DFT results

r2SCAN ΔSCF on r2SCAN+rVV10 geometries gives a surface C atom (bonded to 2 H and O, and to O of the adsorbate; 0.1 Å below the adsorbate-free surface's top heavy atom) beside reacted atomic O (turned into OH (with H from the slab, on C)) on (101)-oriented α-cristobalite SiO₂ with 4.9 × 10¹⁴ surface OCH₃ groups/cm² (coverage 0.61 per nm²) (remark: its lab check passed, but had no case like this; other products may be lower) a C 1s BE (vs. E_vac of the adsorbate-free surface, one-point calibration to experiment) of 292.58 eV.